compound; symmetry; case; functional; remark; result
Sc3AlIn2N6; No. 157; on the lattice of Ga3AlIn2N6; GGA-PBEsol; -; "lowest zone-center optical phonon frequency (negative if imaginary) 107.8 cm-1; mean clamped-ion dielectric constant 6.350; polarization-averaged long-wavelength refractive index 2.520; signed birefringence (nε − nω) 0.034"
Rb4TiPtBr12; No. 164; -; GGA-PBEsol; doubtful; reciprocal of the direction-averaged inverse hole effective mass 1.262 m₀
Sc3GaAs4; No. 156; -; r²SCAN; -; "elastic stiffness constant C44 22.32 GPa; ν_VRH 0.394"
In2Cr2Ga2O9; No. 55; -; r²SCAN; -; calculated Eg sampled on the k-grid (possibly larger than the full-zone gap, set to 0 when less than 0.1 eV) 0.00 eV
Cu2NiO3; No. 131; +2.4% uniaxial strain along [110]; DFT-LDA; -; "electronic DOS in a window of about ±0.4 eV centered on the Fermi energy 0.602 states/eV per atom; strain energy per atom 0.503 meV atom⁻¹; tension-positive uniaxial stress 0.695 GPa"
TaSe2; -; freestanding sheet; GGA-PBEsol; -; E_vac − EF 5.44 eV
WMoCuAl5; No. 123; -1.5% biaxial strain in the (110) plane; GGA-PBE; -; average volume per atom 14.4 Å^3/atom
PbTaNb2O6; No. 38; -; DFT-LDA; -; enthalpy of formation -2.34 eV atom⁻¹